First-principles data

Compound & Space group & Case & Functional & Remark & Result \\
\hline
N_O defect in amorphous InGaZnO$_4$ with a low mass density of 5.53 g cm⁻³ & - & at an O site originally bonded to Zn at 1.84 Å, Zn at 1.87 Å, In at 2.11 Å, Fermi level at the conduction band minimum, against ½N2 and ½O2 & HISS & a learned potential made the glass; not checked against measurements, and a related check on crystals missed; a single hole may be bound too weakly; one site in one model; may include the glass's own relaxation & formation energy of the defect in the 0 charge state 4.45 eV \\
Σ19 (331)[1-10] symmetric tilt grain boundary in rock-salt TiN & - & - & r2SCAN meta-GGA & not checked against measurements & work of separation 2.83 J/m^2 \\
clean C54-TiSi$_2$(001) & - & surface Ti atom (bonded to 8 Si, and to Cl and Hf of the adsorbate; level with the adsorbate-free surface's top heavy atom; one of 2 alike) beside intact adsorbed HfCl4, coverage 0.64 per nm² & r2SCAN+rVV10 & the thin slab distorts; the surface is metastable, as it has a lower form; partly dissociated, with a bond stretched by over 18% & Ti-Si bond length (min) 2.56 Å; maximum bond distance r$_{max}$(Ti–Si) 2.91 Å; interatomic distance of the Ti-Cl bond (substrate to adsorbate) 2.44 Å; interatomic distance of the Ti-Hf bond (substrate to adsorbate) 3.19 Å \\
amorphous SiO$_2$ film surface with an areal OH density of 4.1/nm² & - & reaction O-H* + MoCl5 → O-MoCl4* + HCl at a full inhibitor layer of benzotriazole (bound by benzotriazole + OH* → C6H4N3* + H2O; 2.1 per nm²), 1.45 nm² cell, gas at 10 Pa & transition-state theory on r2SCAN+rVV10 & not checked against measurements; one patch of a glass that a learned potential made; the slab has a lower form; with estimated vibrations & log10(r$_{net}$ / s⁻¹) per site at 250 °C, competing reactions neglected -0.1; log10(r$_{net}$ / s⁻¹) per site at 400 °C, competing reactions neglected -0.2; log10(r$_{net}$ / s⁻¹) per site at 550 °C, competing reactions neglected -0.3 \\
LaRu3B2 & P6/mmm & r2SCAN structure & LAK + Boltzmann transport with a constant mean free path & the same calculation in r2SCAN missed its lab check & ordinary Hall coefficient R$_0$ at 295 K in a weak field parallel to a (negative for electron-like carriers) 0.810 ×10⁻¹⁰ m³/C; low-field ordinary Hall coefficient R$_H$ at 295 K for B ∥ c 0.517 ×10⁻¹⁰ m³/C; orientation-averaged normal Hall coefficient at 295 K (low field, negative for n-type conduction) 0.712 ×10⁻¹⁰ m³/C \\
a free-standing (001) film of 6 cation layers cut from polar orthorhombic (Pca21) Hf0.5Zr0.5O2 & - & polar axis c, Hf and Zr in alternate planes, with 2 NH3 taken up on each face per 26 Å² cell, faces named by its polarization as cut & r2SCAN+rVV10 & not checked against measurements; the film left that phase as it relaxed, and what it became depends on the search; rough, as the bare film leaves this phase & adsorption energy per NH$_3$ relative to the bare film (negative if favorable) -1.022 eV \\
gas-phase dissociation SeCl(OEt) → SeCl + OEt & - & - & r2SCAN-D4//ωB97X-D3(BJ) & not checked against measurements; a structure keeps a stray imaginary mode & bond cleavage energy at 0 K 2.18 eV \\
gas-phase reaction NiCl2(OH2) → NiCl2 + H2O & - & - & PBE0-D3(BJ) & this method missed its lab check & bond dissociation enthalpy at 298 K 74.3 kJ mol⁻¹; ΔrS(298 K, 1 bar) 112 J/(mol K) \\
Si–Si bond scission in Si(SiH$_3$)F$_2$-SiH$_3$ (Si cluster model) by aqueous F⁻ in the presence of NH$_4$⁺ & - & 3 further explicit waters, etchant at 1 mol/L, its parts already together, associative path & r2SCAN-D4/SMD//B3LYP-D4 & this method missed its lab check; no saddle was found, so a constrained structure stands in for it & ΔG‡(TS1) vs. separated reactants (Si–F formation, 25 °C) 24.9 kJ mol⁻¹ \\
4H-SiC & - & iridium interstitial ($\mathrm{Ir_{i}}$), net spin 0 μB at charge +3 and 1 μB at charge +2 & r2SCAN meta-GGA & one charge is never the lowest (negative U); such values missed their lab check & reorganisation energy λ for q = +3, starting at the q = +2 equilibrium geometry 0.48 eV; Huang–Rhys factor S for relaxation in charge state +3 from the geometry of charge state +2 9.0; effective phonon energy ħΩ in charge state +3, along the +3/+2 configuration coordinate 47 meV; reorganisation energy λ for q = +2, starting at the q = +3 equilibrium geometry 0.32 eV; Huang–Rhys factor S for relaxation in charge state +2 from the geometry of charge state +3 6.8; effective phonon energy ħΩ in charge state +2, along the +3/+2 configuration coordinate 38 meV \\
amorphous Al$_2$O$_3$ film surface with an areal OH density of 7.2/nm² & - & reaction O-H* + PH3 → O-PH2* + H2, 1.11 nm² cell, gas at 10 Pa & transition-state theory on rev-vdW-DF2//r2SCAN+rVV10 & not checked against measurements; one patch of a glass that a learned potential made; other bonds change too; the slab has a lower form & decadic logarithm of the rate constant for release of the gaseous product from the surface in s⁻¹ at 250 °C 12.8 \\
free-standing (111) slab of nonpolar orthorhombic (Pbcn) HfO$_2$ with 5 cation layers & - & indexed on a 4.9 × 5.7 × 5.2 Å cell, at +1.5% biaxial strain, bare & r2SCAN+rVV10 & not checked against measurements & effective coordination number in cation layer 1 from the surface, averaged over both faces 4.8; effective coordination number in cation layer 2 from the surface, averaged over both faces 5.8; effective coordination number in cation layer 3 from the surface, averaged over both faces 5.9 \\
MoP & P-6m2 & free-standing 1.43 nm thick (0001) film, 9 atomic layers, both faces Mo-terminated, 300 K, current along [1-100] & PBEsol + non-self-consistent spin-orbit coupling on rescaled r2SCAN geometries & not checked against measurements & width-normalized ballistic conductance 11.0 G₀/nm; Sharvin conductance per unit area 0.601 ×10¹⁵ S/m²; ballistic conductance per area normalized to the bulk value 0.970; electrical conductivity normalized to the bulk value for the same constant relaxation time 0.563 \\
O interstitial near the amorphous HfO$_2$/amorphous InGaZn$_4$O$_7$ interface & - & 3.1 Å into the amorphous InGaZn4O7 from interface 1, bonded to 1 Ga + 1 In + 2 Zn at charge 0, bonded to 1 Ga + 1 In + 2 Zn at charge -2 & HSE06 hybrid DFT & one site in one model; shallow levels aren't counted; includes a wider rearrangement of the stack & most stable defect charge state with the Fermi energy at the amorphous InGaZn$_4$O$_7$ valence-band edge 0.00 e; charge state of lowest formation energy at the conduction band minimum of amorphous InGaZn$_4$O$_7$ -2 e \\
wurtzite ZnO & - & ruthenium interstitial ($\mathrm{Ru_{i}}$) & HSE06 hybrid DFT & a lower state may be missing; less sure for a partly filled d or f shell; the host's gap may be too narrow; this method missed its lab check & trap level E$_t$ − E$_v$ (3+/2+) 1.00 eV; trap depth E$_c$ − E$_t$ (3+/2+) 1.55 eV \\
amorphous Ga-Zn oxide (Ga:Zn = 1:2) & - & 10 non-hydroxyl O atoms (those within 4 Å of the defect) at interstitial H (charge -1; as a hydroxyl; nearest metals Ga at 2.3 Å, Ga at 2.5 Å, Ga at 2.6 Å, Zn at 3.1 Å and Zn at 3.1 Å) & r2SCAN meta-GGA & not checked against measurements; a learned potential made the glass; metals trap two of the electrons, and in HSE06 such forms are almost never as stable as charge +1; without the cell's charged background, about 0.2 eV higher per unit of positive charge & average defect-induced change in the initial-state O 1s binding energy of the same atoms -0.27 eV \\
gas-phase reaction PH2(NiPr2) → PH + HNiPr2 & - & - & ωB97M-V//PBE0-D3(BJ) & not checked against measurements & 298 K reaction enthalpy 206.8 kJ mol⁻¹; ΔG$_r$ at 298 K and 1 bar 159 kJ mol⁻¹; ΔG$_r$ at 500 K and 1 bar 126 kJ mol⁻¹; ΔG$_r$ at 700 K and 1 bar 93 kJ mol⁻¹ \\
porous organosilicate glass (SiCOH) with two methyl groups to three Si (modelled as Si27C18O45H54) & - & reaction Si-O + H2O → Si-OH + H-O of one molecule with one Si-O bond, at one 1.63 Å bond picked as typical, with the attacked Si bonded to 3 O and 1 C, and the leaving O to 2 Si at an angle of 133° to the bond & r2SCAN+rVV10 & the glass is a bond-switching model & calculated band gap at Γ of the host cell before the molecule is added 6.33 eV; calculated zone-center band gap of the supercell with the intact molecule next to the reaction site 6.19 eV; calculated gamma-point energy gap of the simulation cell at the TS geometry 5.91 eV; calculated cell bandgap at the Γ point after the reaction 6.27 eV \\
molybdenum osmium boride Mo$_2$OsB$_2$ & Pnnm & r2SCAN structure, axes c < a < b & PBEsol + Boltzmann transport with a constant mean free path & the same calculation in r2SCAN missed its lab check & 295 K Hall concentration (unsigned, from the mean Hall coefficient) 12.1 ×10²² cm⁻³; Hall mobility per nanometre of carrier mean free path (T = 295 K) 0.408 cm²/(V s) \\
MoI$_3$ on Si-terminated tetragonal MoSi$_2$(112) & - & - & r2SCAN+rVV10//rev-vdW-DF2 & the same calculation in rev-vdW-DF2 missed its lab check on binding energies & ΔG of adsorption at 200 °C and a pressure of 10 Pa, harmonic adsorbate model -4.00 eV; ΔG of adsorption at 300 °C and a pressure of 10 Pa, harmonic adsorbate model -3.70 eV; ΔG of adsorption at 400 °C and a pressure of 10 Pa, harmonic adsorbate model -3.40 eV \\
amorphous 5:1:3 indium-gallium-zinc oxide & - & Ga atom (bonded to 5 O; 3.85 Å from the defect) at an O vacancy (charge +2; the missing O was bonded to 1 Ga and 2 Zn; nearest metals Zn at 2.4 Å, Ga at 2.5 Å, Zn at 2.7 Å, Zn at 3.0 Å and Zn at 3.4 Å) & HSE06 on r2SCAN geometries & such values missed their lab check; a learned potential made the glass; includes a lasting rearrangement of the glass & quadrupole interaction constant C_Q of the ⁷¹Ga nucleus -29.4 MHz \\
CuAu-type BiNa & - & r2SCAN structure & HSE06 + Boltzmann transport with a constant relaxation time & the same calculation in r2SCAN missed its lab check on Hall coefficients for a constant mean free path; without dispersion, so weakly bound layers or chains may lie too far apart; the lattice has imaginary phonons at 295 K in one or more functionals; a component's sign depends on the scattering that is assumed; so anisotropic that a polycrystal's value can lie far from the mean & ordinary Hall coefficient R$_0$ at 295 K in a weak field parallel to a (negative for electron-like carriers) 1.24 ×10⁻¹⁰ m³/C; low-field ordinary Hall coefficient R$_H$ at 295 K for B ∥ c -0.166 ×10⁻¹⁰ m³/C; orientation-averaged normal Hall coefficient at 295 K (low field, negative for n-type conduction) 0.769 ×10⁻¹⁰ m³/C \\
amorphous 2:1:1 indium-gallium-zinc oxide & - & In atom (bonded to 5 O; 2.56 Å from the defect) at interstitial H (charge -1; as a hydroxyl; nearest metals In at 2.5 Å, Zn at 2.5 Å, In at 2.6 Å, In at 2.6 Å and Zn at 2.7 Å) & LAK on r2SCAN geometries & such values missed their lab check, which had only other elements; a learned potential made the glass; metals trap two of the electrons, and in HSE06 such forms are almost never as stable as charge +1 & ¹¹⁵In quadrupolar coupling constant C_Q -111 MHz \\
the aqueous cleavage of the Si-Ge bond of Si(GeH3)3-GeH3 (a cluster model of SiGe) by F⁻ & - & 3 further explicit waters, etchant at 1 mol/L, associative path & PBE0-D3(BJ)/SMD//B3LYP-D4 & this method missed its lab check; ωB97M-V's barriers for Ge and SiGe are far above those from measured etch rates & Gibbs energy of activation at 25 °C taken as the largest increase from the reactants or any preceding minimum 119.5 kJ mol⁻¹; log10 of the pseudo-first-order Eyring rate constant per bond in s⁻¹ at 25 °C and 1 mol/L etchant -8.1 \\